Au3 Ca2 Mg1 (space group P3̄m1, no. 164) by r2SCAN meta-GGA -> plasma frequency 4.84 eV, rms Fermi velocity 6.13 ×10⁵ m/s, resistivity times mean free path 14.6 ×10⁻¹⁶ Ω m², lowest plasma frequency 4.82 eV, highest plasma frequency 4.88 eV, resistivity times mean free path along best axis 14.1 ×10⁻¹⁶ Ω m²
Nb2MoMn (space group Pmma) by r2SCAN meta-GGA -> plasma frequency 4.10 eV, rms Fermi velocity 4.34 ×10⁵ m/s, resistivity times mean free path 14.1 ×10⁻¹⁶ Ω m², lowest plasma frequency 2.05 eV, highest plasma frequency 5.03 eV, resistivity times mean free path along best axis 9.23 ×10⁻¹⁶ Ω m²
Cu2 Ge1 Si1 Y1 (space group I4mm, no. 107) by r2SCAN meta-GGA -> plasma frequency 4.82 eV, rms Fermi velocity 7.81 ×10⁵ m/s, resistivity times mean free path 17.4 ×10⁻¹⁶ Ω m², lowest plasma frequency 4.57 eV, highest plasma frequency 4.94 eV, resistivity times mean free path along best axis 16.3 ×10⁻¹⁶ Ω m²
Mg1 Ru2 V1 (space group P4/mmm, no. 123) by r2SCAN meta-GGA -> plasma frequency 5.06 eV, rms Fermi velocity 4.71 ×10⁵ m/s, resistivity times mean free path 10.0 ×10⁻¹⁶ Ω m², lowest plasma frequency 3.56 eV, highest plasma frequency 5.66 eV, resistivity times mean free path along best axis 8.38 ×10⁻¹⁶ Ω m²
Ag1 Al2 Au4 Y1 (space group R3̄m, no. 166) by r2SCAN meta-GGA -> plasma frequency 5.76 eV, rms Fermi velocity 8.30 ×10⁵ m/s, resistivity times mean free path 12.8 ×10⁻¹⁶ Ω m², lowest plasma frequency 4.23 eV, highest plasma frequency 6.39 eV, resistivity times mean free path along best axis 10.8 ×10⁻¹⁶ Ω m²
Cu1 Rh9 W2 (space group P4/mmm, no. 123) by r2SCAN meta-GGA -> plasma frequency 5.01 eV, rms Fermi velocity 4.65 ×10⁵ m/s, resistivity times mean free path 9.52 ×10⁻¹⁶ Ω m², lowest plasma frequency 3.84 eV, highest plasma frequency 5.51 eV, resistivity times mean free path along best axis 7.91 ×10⁻¹⁶ Ω m²
C1 Mn3 Si1 (space group Cmcm, no. 63) by r2SCAN meta-GGA -> plasma frequency 3.22 eV, rms Fermi velocity 3.48 ×10⁵ m/s, resistivity times mean free path 18.1 ×10⁻¹⁶ Ω m², lowest plasma frequency 2.37 eV, highest plasma frequency 3.77 eV, resistivity times mean free path along best axis 13.2 ×10⁻¹⁶ Ω m²
Y6Bi2Sb3Te (space group C2/m) by r2SCAN+rVV10 -> plasma frequency 3.01 eV, rms Fermi velocity 7.28 ×10⁵ m/s, resistivity times mean free path 40.0 ×10⁻¹⁶ Ω m², lowest plasma frequency 2.86 eV, highest plasma frequency 3.11 eV, resistivity times mean free path along best axis 37.3 ×10⁻¹⁶ Ω m²